Calculated properties

According to crystal optics for second-harmonic generation (r2SCAN's bands, shifted to HSE06's gap), LiAlSiS4 [P222, #16] (wavelength: 1064) has a walk-off angle along the optimal phase-matching direction at 1064 nm of 1.3 deg, a birefringence at 1064 nm of 0.063 and a minimum phase-matchable second-harmonic wavelength λSH of 490 nm.
At the crystal optics for second-harmonic generation (r2SCAN's bands, shifted to HSE06's gap) level, Li2WO3(TeO3) [R3, #146] (wavelength: 1064) shows a walk-off angle along the optimal phase-matching direction at 1064 nm of 3.7 deg, a birefringence at 1064 nm of 0.110 and a minimum phase-matchable second-harmonic wavelength λSH of 360 nm.
According to crystal optics for second-harmonic generation (r2SCAN's bands, shifted to HSE06's gap), Li2TaVO6 [R3, #146] (wavelength: 1064) has a walk-off angle along the optimal phase-matching direction at 1064 nm of 2.5 deg, a birefringence at 1064 nm of 0.109 and a minimum phase-matchable second-harmonic wavelength λSH of 479 nm.
According to crystal optics for second-harmonic generation (r2SCAN's bands, shifted to HSE06's gap), Bi4Ti2SnO12 [R3, #146] (wavelength: 1064) has a walk-off angle along the optimal phase-matching direction at 1064 nm of 5.6 deg, a birefringence at 1064 nm of 0.209 and a minimum phase-matchable second-harmonic wavelength λSH of 342 nm.
At the crystal optics for second-harmonic generation (r2SCAN+rVV10's bands, shifted to HSE06's gap) level, Pb(NO3)F [Amm2, #38] (wavelength: 1064) shows a walk-off angle along the optimal phase-matching direction at 1064 nm of 4.9 deg, a birefringence at 1064 nm of 0.216 and a minimum phase-matchable second-harmonic wavelength λSH of 294 nm.
According to crystal optics for second-harmonic generation (r2SCAN's bands, shifted to HSE06's gap), AgBeAlO3 [R3m, #160] (wavelength: 1064) has a walk-off angle along the optimal phase-matching direction at 1064 nm of 4.4 deg, a birefringence at 1064 nm of 0.133 and a minimum phase-matchable second-harmonic wavelength λSH of 399 nm.
According to crystal optics for second-harmonic generation (r2SCAN+rVV10's bands, shifted to HSE06's gap), PbTe2F10 [P-4m2, #115] (wavelength: 1064) has a walk-off angle along the optimal phase-matching direction at 1064 nm of 1.7 deg, a birefringence at 1064 nm of 0.047 and a minimum phase-matchable second-harmonic wavelength λSH of 314 nm.
At the crystal optics for second-harmonic generation (r2SCAN's bands, shifted to HSE06's gap) level, RbTaO2(OH)2 [P31m, #157] (wavelength: 1064) shows a walk-off angle along the optimal phase-matching direction at 1064 nm of 2.0 deg, a birefringence at 1064 nm of 0.061 and a minimum phase-matchable second-harmonic wavelength λSH of 381 nm.
According to crystal optics for second-harmonic generation (r2SCAN's bands, shifted to HSE06's gap), CaMgTi2O6 [R3] (wavelength: 1064) has a walk-off angle along the optimal phase-matching direction at 1064 nm of 2.8 deg, a birefringence at 1064 nm of 0.097 and a minimum phase-matchable second-harmonic wavelength λSH of 410 nm.